Task: estimate the DFT-PBE result for CdZnAl4O8 [F-43m].
Answer: lattice constant a 8.337 Å, density 4.742 g/cm³ and mean distance to the nearest neighbour 1.958 Å

Q: What does DFT (LDA) give for HfZr₄CN₄ [R3̄m, rhombohedral] (uniaxial [0001] strain of +4.5%)?
A: The lattice constant a is 3.173 Å, the lattice constant c is 41.12 Å, the density is 8.493 g/cm³, the mean distance to the nearest neighbour is 2.271 Å, the shortest distance from Hf to its first shell of neighbours is 2.246 Å and the longest distance from Hf to its first shell of neighbours is 2.246 Å.

Q: What does DFT-r2SCAN give for a nanosheet of CdSc₂Se₄?
A: The calculated smallest direct gap is 1.707 eV.

Q: What does DFT-r2SCAN give for L12 Ni₃Au?
A: The density of states within about 0.2 eV of the Fermi level is 1.375 states/eV per atom, the mean Fermi velocity is 2.566 10⁵ m/s, the spin polarisation near the Fermi level is -78.60 %, the shear modulus (Hill average) is 71.35 GPa, the Young's modulus (Hill average) is 191.1 GPa and the elastic constant C11 is 259.9 GPa.